DFT results

| Crystal | Space group | Theory | Remark | Direct optical absorption onset E_onset at 1 μm⁻¹ [eV] | Computed blueshift of the absorption onset from the bandgap [eV] | Direct optical absorption onset E_onset at 10 μm⁻¹ [eV] | 589 nm absorption coefficient due to k-conserving transitions [per μm] | Photovoltaic efficiency limit of a 0.5 μm film from direct optical transitions [%] |
|---|---|---|---|---|---|---|---|---|
| InGaF4 | C2/c, monoclinic | r2SCAN shifted to the HSE06 gap | - | 3.65 | 0.78 | 3.89 | 0.00 | 1.4 |
| C12H12Ho2N2O16 | P-1, triclinic | r2SCAN+rVV10 shifted to the HSE06 gap | 4f levels left out | 5.22 | 0.35 | 6.23 | 0.00 | 0.0 |
| C5H2N4 | Pca21, orthorhombic | r2SCAN+rVV10 shifted to the HSE06 gap | - | 3.41 | 0.00 | 3.50 | 0.00 | 1.6 |
| Rb3U2NpO9 | P-3m1, trigonal | r2SCAN shifted to the HSE06 gap | - | 4.06 | 0.95 | 5.26 | 0.00 | 0.2 |
| MgSbO2Br | P21/m | r2SCAN+rVV10 shifted to the HSE06 gap | - | 4.13 | 0.38 | 4.40 | 0.00 | 0.0 |
| NaTlCuCl6 | C2, monoclinic | r2SCAN+rVV10 shifted to the HSE06 gap | - | 3.40 | 0.43 | 4.28 | 0.00 | 1.9 |
| BaY4Si3O13 | P63 | r2SCAN shifted to the HSE06 gap | - | 6.71 | 0.47 | 7.19 | 0.00 | 0.0 |
| Cs2CaCrBr6 | C2/m, monoclinic | r2SCAN+U+rVV10 shifted to the HSE06 gap | - | 2.96 | 0.07 | 6.27 | 0.00 | 2.3 |